DFT results

Hg2STe [R3m], (11-20) facet, 8.8 Å thin film by PBEsol -> ionization energy 5.16 eV
ferroelectric lithium tantalate [R3c], (11-20) facet, 7.7 Å thin film by PBE -> ionization energy 6.98 eV